| Compound | Space group | Case | Theory | Remark | Result |
|---|---|---|---|---|---|
| Ru in place of one Si atom in the top plane of the Si-terminated C49-TiSi2(021) surface | - | axes a < c < b, Ru relaxes off the site | RPBE on rescaled rev-vdW-DF2 geometries | the same calculation in rev-vdW-DF2 missed its lab check on pure metals; the real surface would probably be partly covered by its own adatoms | substitution energy (Ru taken from solid Ru, Si returned to solid Si) 0.96 eV; segregation energy (from the like site 5.4 Å deep, negative if this site is favored) -0.14 eV |
| In on Hf's site near the interface of amorphous HfO2 on amorphous InGaZn4O7 | - | 2.0 Å into the amorphous HfO2 from interface 2, at a site bonded to 8 O | TASK | one site in one model; shallow levels aren't counted; includes a wider rearrangement of the stack | stable charge with the Fermi level at the VBM of amorphous InGaZn4O7 0.00 e; stable charge with the Fermi level at the CBM of amorphous InGaZn4O7 -1 e |
| (111) surface of silicon with one H atop every top-layer Si atom | - | etch step (*Si)GeBr3 + H(g) → *Si• + GeHBr3(g) (H• breaking the last Ge-Si back bond, from the Ge side), surface area of 1.15 nm² per cell | HSE06-D3(BJ)//r²SCAN+rVV10 | this method missed its lab check on barriers; its electronic state is in doubt; semilocal DFT tends to lower or remove radicals' barriers | reverse barrier (from the adsorbed products) 1.04 eV |
| monoclinic ZrO2 | P2_1/c | substitutional Si impurity at the Zr site paired with a substitutional Ta impurity at the Zr site, charge 0, spin 1/2, about C1 symmetry, nucleus: Ta with 7 O at 1.95 to 2.27 Å, part of the defect, 3.74 Å from the atom with the most spin | PBEsol on HSE06 geometries | this charge is never the stable one | net spin on the atom (in its Voronoi cell) 0.015 electrons |
| homogeneous gas-phase step Sc(N(CH3)2)3 + O ⟶ OH + Sc(CH3NCH2)(N(CH3)2)2 | - | - | ωB97X-D3(BJ) | - | C-H distance (reacting bond in the first reactant) 1.11 Å; C-H Mayer bond order (reacting bond in the first reactant) 0.95; Hirshfeld charge on the Sc in the first reactant 0.68 e; Hirshfeld charge on the C at the reaction site in the first reactant -0.07 e |
| Σ7 (321) symmetric tilt boundary about [-111] in CsCl-type NiAl with manganese in place of nickel | - | 1.09 at/nm² of solute | PBEsol | - | magnetic moment of the Mn solute 2.93 μB |
| near-interfacial O_i defect in an a-HfO2/a-In3GaZn2O8 stack | - | z = 5.4 Å into a-In3GaZn2O8 (z = 0 at interface 2), nearest bonded atoms 2 O at q = +2, 2 In and 1 Zn at q = -2, εF = ε_VBM of a-In3GaZn2O8, μ set by molecular O2 | HSE06 | one site in one model; includes a wider rearrangement of the stack; the defect moves or rebonds away from this site; not converged with the cell's size; its depth differs with its charge; not checked against measurements | formation energy (charge -1) 2.81 eV; formation energy (charge -2) 3.74 eV |
| aqueous Si(OSiH3)2(OH)-OH + H2PO4⁻ reaction (Si–O cleavage, SiO2 cluster model) | - | 3 added explicit waters, c(etchant) = 1 mol/L, along the associative path | r²SCAN-D4/SMD//B3LYP-D4 | this method missed its lab check | Gibbs energy of the product complex relative to the separated reactants (25 °C) 0.7 kJ/mol |
| aqueous-phase In–O bond scission by HF2⁻ in the indium silicate model cluster [In(OH)3-OSi(OH)3]⁻ | - | 3 additional explicit water molecules, 1 M etchant, pathway in which the metal first binds the incoming group | r²SCAN-D4/SMD//B3LYP-D4 | this method missed its lab check; continuum solvation is poor at so high a charge; the metal has fewer neighbors than in many solids, so may react far more easily than its film; the metal may hold too few waters; ωB97M-V's barriers on metals are below measured ones; forms with a further bridge, which can be much lower, were left out | Gibbs energy barrier at 25 °C (largest rise from the reactants or any minimum reached first) 20.8 kJ/mol |
| SiH2I2 adsorbed on Ru/Si-terminated CsCl-type RuSi(110) precovered with 2.1 tmm per nm² | - | 0.97 nm² cell, tmm: trimethylenemethane | RPBE//rev-vdW-DF2 | the same calculation in rev-vdW-DF2 missed its lab check on clean surfaces; the surface itself rearranges; the layer rearranges into a higher form than its reference, and a lower one may exist; it may split as it lands | adsorption energy (negative if bound) 0.21 eV; change in adsorption energy from the clean surface (positive if weaker) 1.01 eV |
| activated complex of the gas-phase reaction in which Si2Cl6 silylates ZnCl2 to yield Zn(SiCl3)Cl and SiCl4 | - | singlet PES | ωB97X-D3(BJ) | - | magnitude of the imaginary frequency 135 cm-1; Zn-Cl distance (shorter additional bond between the two reactants) 2.64 Å; Zn-Cl Mayer bond order (shorter additional bond between the two reactants) 0.23; Zn-Cl distance (longer additional bond between the two reactants) 2.73 Å; Zn-Cl Mayer bond order (longer additional bond between the two reactants) 0.20; Zn-Si distance (additional bond between the two reactants) 2.70 Å |
| Br-doped CdTe (F-43m, 4.5×10²⁰ cm⁻³, 3.12% of Te sites substituted) | - | periodically repeated neutral impurity, at the pure host's r2SCAN+rVV10 lattice constants, SOC not included | HSE06 on r²SCAN geometries | this method missed its lab check; the Fermi level is uncertain; the sampled k-points may miss some valleys | Fermi level above the valence band edge 2.470 eV; rise of the absorption edge 1.033 eV |
| F on O's site in amorphous In-Ga-Zn oxide (In:Ga:Zn = 3:2:1) | - | - | DD-PBE0 | a learned potential made the glass; not checked against measurements; some of the neutral vacancies are shallow in r2SCAN, and may ionise in a larger cell | standard deviation over sites of the Fermi level, counted upwards from the conduction band minimum, at which the ion takes two electrons and parts into a neutral O vacancy and a distant ion (charge +1) 0.16 eV |
| β-Si3N4(0001) with 6.0 NH2 and 6.0 NH per nm² | - | reaction N-Si(SiCl3)Cl2* + NH2 → N-Si(SiCl3)Cl(NH2)* + Cl (ligand's substitution by a radical; following N-H* + Si2Cl6 → N-Si(SiCl3)Cl2* + HCl; the grafted Si is bonded to one NH of the surface; SiCl3 = trichlorosilyl), 1.50 nm² cell | r²SCAN+rVV10 | - | zero-point correction to the activation barrier (from the start of the path) 0.04 eV; zero-point correction to the transition-state energy (relative to the separated reactants) 0.11 eV; zero-point correction to the reaction energy (from the separated reactants to the separated products) 0.15 eV |
| gas-phase dissociative ionization e⁻ + PCl2(OSiMe3) → PCl(OSiMe3) + Cl⁺ + 2 e⁻ | - | - | CCSD(T)//ωB97X-D3(BJ) | not checked against measurements | thermochemical threshold energy at 0 K 16.39 eV |
| Cu3Al | Pmmn | free-standing 0.47 nm diameter [100] nanowire, with the a axis shorter than b, 6 atoms per repeat, as Al2Cu4 | r²SCAN | - | mean change in bond length on relaxing from the ideal cut -3.1 %; largest distance between nuclei across the wire 2.8 Å |
| amorphous In-Ga mixed oxide with a molar In-to-Ga ratio of 3:1 | - | O atom (bonded to 3 In and 1 Ga at 1.89 to 2.41 Å), undefected host, quenched structure no. 8 | r²SCAN with semicore states | such values missed their lab check; a learned potential made the glass | quadrupole coupling C_Q of ¹⁷O -2.35 MHz |
| Si(SiH3)2(OH)-H cluster (silicon model) with its Si-H bond oxidized by peracetic acid and HF in aqueous solution | - | stepwise oxidation mechanism, with 3 additional explicit waters, etchant as a preformed complex at 1 M | LC-ωPBE-D3(BJ)/SMD//B3LYP-D4 | this method missed its lab check | Gibbs energy of the reactant complex relative to the separated reactants (25 °C) 11.6 kJ/mol; Gibbs energy of the first intermediate relative to the separated reactants (adduct, 25 °C) 52.3 kJ/mol; Gibbs energy of the second transition state relative to the separated reactants (4 H transfers, 25 °C) 54.7 kJ/mol; Gibbs energy of the second intermediate relative to the separated reactants (adduct, 25 °C) 34.9 kJ/mol; Gibbs energy of the third transition state relative to the separated reactants (H-O forms, Si-H breaks, O-O breaks and 3 H transfers, 25 °C) 122.1 kJ/mol; Gibbs energy of the product complex relative to the separated reactants (25 °C) -433.8 kJ/mol |
| hexagonal GaN | - | substitutional Cd impurity at the Ga site paired with a substitutional Si impurity at the Ga site, charge +1, spin 1/2, about C1 symmetry, nucleus: Ga with 4 N at 1.92 to 1.99 Å, 1.95 Å from the atom with the most spin | DD-PBE0 on HSE06 geometries | - | quadrupole coupling eQVzz/h of ⁶⁹Ga -15.0 MHz; net spin on the atom (in its Voronoi cell) -0.004 electrons |
| a Ge dangling bond (backed by three Ge) near the interface of SiO2 on Ge(001) | - | 1.1 Å into the Ge from interface 2, total charge 0, reaction: Ge• + HF → Ge-F + H | r²SCAN + harmonic transition-state theory | one path at one site in one model; a route with other bond changes is lower; only H's modes are counted; no tunnelling; not checked against measurements | kinetic isotope effect on the forward rate, hydrogen over deuterium (at 125 °C) 7.6; kinetic isotope effect on the forward rate, hydrogen over deuterium (at 400 °C) 3.2; kinetic isotope effect on the reverse rate, hydrogen over deuterium (at 125 °C) 1.4; kinetic isotope effect on the reverse rate, hydrogen over deuterium (at 400 °C) 1.4 |
| MnCl2 surface with (10-14) orientation | - | reaction Mn(CNCH3)* + CNCH3(g) → Mn(CNCH3)2* at a top Mn atom (originally bonded to 5 Cl), surface area of 1.58 nm² per cell | ωB97M-V//r²SCAN+rVV10 | not checked against measurements; a state may be metastable | reaction energy of the ligand's uptake -0.57 eV |
| α-cristobalite SiO2(101) with 4.9 single silanols per nm² | - | band of the O-H stretch of OH bonded to Si (2 modes per cell) at the reacting site after the step O-MoOCl3* + H → O-MoOCl2* + HCl (earlier: MoOCl4 binds at O-H and loses Cl as HCl), 1.6 nm² cell | r²SCAN+rVV10 | not checked against measurements; the product may have lower forms | infrared intensity (per cell, field normal to the surface) 35 km/mol |
| adsorbed Al(CH3CH(CH2)CH3)Cl on RuAl(110) with mixed Al/Ru termination | - | - | rev-vdW-DF2 | this method missed its lab check | formation energy (against Al(s), CH4(g), HCl(g) and H2(g)) -0.64 eV |
| corundum-type Ga2O3 | - | substitutional Fe impurity at the Ga site, q = +2, S = 3/2, without phonon–carrier scattering, n_def = 1×10²⁰ cm⁻³ | r²SCAN + T-matrix and Boltzmann transport | this method missed its lab check on dopants that give free carriers; leaves out scattering by the defect's spin or reorientation | mean phonon-defect scattering rate from the mass change alone (1.5 THz) 0.0096 ns⁻¹; mean phonon-defect scattering rate from the mass change alone (2 THz) 0.033 ns⁻¹; mean phonon-defect scattering rate from the mass change alone (3 THz) 0.22 ns⁻¹; mean phonon-defect scattering rate from the mass change alone (4 THz) 1.4 ns⁻¹; mean phonon-defect scattering rate from the mass change alone (6 THz) 4.2 ns⁻¹; mean phonon-defect scattering rate from the mass change alone (8 THz) 6.2 ns⁻¹ |